The band of the O-H stretch of OH bonded to La and Si (one mode per cell) at the reacting site before the step La-O-H* + HfCl4 → La-O-HfCl3* + HCl (earlier: LaCp3 binds at O-H and loses Cp as CpH, then H2O replaces the grafted group's Cp with OH, releasing CpH (twice)) on Q³ α-cristobalite SiO₂(101) surface (4.9 SiOH nm⁻²) (computational cell 1.6 nm² in area) was studied in DFT-PBEsol (remark: such values missed their lab check in r2SCAN+rVV10; other bonds also changed, which the equation doesn't show), where its vibrational frequency in the harmonic approximation equals 3643 cm⁻¹.